According to r²SCANh, a neutral Al vacancy (site 2 of 2) in GaAl3P4 [Amm2] (32-atom cell) (remark: doubtful: the moment doesn't fit the electron count, so bands are partly filled on this k-mesh) has a calculated max. energy gap near E_F of 1.018 eV, a calculated ε(lowest unoccupied) − ε(highest occupied) of 0.000 eV, a net spin magnetic moment per cell of 2 μ_B and a maximum atom-resolved spin moment of 0.336 μ_B.

According to r2SCAN meta-GGA, silicon-site rhenium (Re_Si) in ditantalum silicide [I4/mcm] (1/8 substitution) has a substitutional energy of 2.03 eV.

According to r2SCAN meta-GGA, neutral antisite copper on the arsenic sublattice (Cu_As) (next to 3 Ca and 6 Cu) in CaCuAs [P31m] (27 atoms per supercell, pure elements as reference) has a formation enthalpy of 2.31 eV.

At the MGGAC level, Ti3Ir2Pd [P4/mmm] shows a density of states within about 0.2 eV of the Fermi energy of 1.050 states/eV per atom.

According to HISS, the (100) surface of V3Cu [Cmmm] (9.2 Å film) has a calculated energy gap of 0.00 eV.

At the HSE06 hybrid DFT level, PtPd2Ge4 [R-3m] shows a calculated energy gap of 0.00 eV.

At the HSE06 hybrid DFT level, a (10-10)-oriented surface of HfZr2 [P6/mmm] (8.6 Å thick film) shows a work function Φ of 3.17 eV.

According to r2SCAN meta-GGA, a (100)-oriented surface of NiAlNO [P4/nmm] (5.3 Å thick film) has a calculated energy gap of 0.00 eV.